Simulation summary

## dissociation step *CHCCCHCO → *CHCCCH + *CO on the (100) facet of Ir
RPBE//rev-vdW-DF2 results
remark: not checked against measurements
energy of reaction with all species adsorbed separately: -1.36 eV

## gaseous RuF2, name: ruthenium difluoride
G0W0@ωB97X-D3(BJ)//ωB97X-D3(BJ) results
remark: not checked against measurements
binding energy of occupied level 1 counted down from the HOMO, degenerate levels counted once: 10.4 eV
binding energy of occupied level 2 counted down from the HOMO, degenerate levels counted once: 10.5 eV
binding energy of occupied level 3 counted down from the HOMO, degenerate levels counted once: 11.5 eV
binding energy of occupied level 4 counted down from the HOMO, degenerate levels counted once: 12.5 eV
binding energy of occupied level 5 counted down from the HOMO, degenerate levels counted once: 13.4 eV
binding energy of occupied level 6 counted down from the HOMO, degenerate levels counted once: 13.7 eV

## non-crystalline In–Ga–Zn oxide with [In]:[Ga]:[Zn] = 2:1:2, O atom (of a hydroxyl; neighbours In at 2.12 Å (which has 6 O), In at 2.17 Å (5 O); H at 0.970 Å; 0.97 Å from the defect) at interstitial H (charge -1; as a hydroxyl; nearest metals In at 2.6 Å, In at 2.6 Å, Zn at 2.8 Å, In at 2.9 Å and Zn at 3.1 Å)
HSE06 ΔSCF on r2SCAN geometries results
remark: a learned potential made the glass; it may ionize in a larger cell; metals trap two of the electrons, and in HSE06 such forms are almost never as stable as charge +1; without the cell's charged background, about 0.2 eV higher per unit of positive charge
O 1s binding energy relative to the average for oxygen in the defect-free film: 1.38 eV

## baddeleyite (ZrO2), chlorine substituting for oxygen complexed with a native oxygen interstitial, charge -2, spin 1/2, on the O site with 3 Zr at a mean 2.09 Å, about C1 symmetry, nucleus: Zr with 7 O at 2.06 to 2.28 Å, 3.15 Å from the atom with the most spin
HSE06 hybrid DFT results
net spin within the atom's Voronoi cell: 0.151 electrons
integrated s spin density inside the atomic PAW sphere: 0.011 electrons
PAW-sphere p spin population of the atom: 0.001 electrons
d contribution to the site's PAW-sphere spin magnetisation: 0.106 electrons
f-orbital spin population in the atom's PAW sphere: 0.001 electrons